Formula	Space group	Functional	Bulk modulus [GPa]
Nb4VGa3	I4/mcm	MACE-MPA-0 (machine-learned potential)	171
Fe4Co3Pd	I4/mmm	PBEsol	210
Nb6WRh	I4/mmm	PET-OMAD-S (machine-learned potential)	179
Zn5SSe2Te2	Cm	PBEsol	60
Mg6SeS2Te3	P31m	r2SCAN	45
CsCuCdS2	Cmme	PET-OMAD-S (machine-learned potential)	21
VNi	P4/nmm	PET-OMat-S (machine-learned potential)	198
MgAg2SiS4	I-42m	PBEsol	68
InGa4P2N2Sb	Imm2	PET-OMat-S (machine-learned potential)	82
ZrRhCuSi2	I-4m2	PBEsol	182
In4PAsSb2	Amm2	r2SCAN	51
HfSi	C2/c	SevenNet-0 (machine-learned potential)	156
TiRhP	F-43m	r2SCAN	185
Ca4La	R-3m	PBEsol	20
ordered MgBr0.5I1.5	Pm	LDA	22
Fe6SiGe2	P-62m	SevenNet-0 (machine-learned potential)	141